Calculations on Hf4ZnSi (I422) (-1% uniaxial strain along [110]) with PBE yield a mean lateral strain ε_lat of 0.311 %.
With rev-vdW-DF2, we obtain for TaMoS2Te2 (P-6m2) (-0.8% uniaxial strain along [0001]) a mean lateral strain ε_lat of 0.092 %.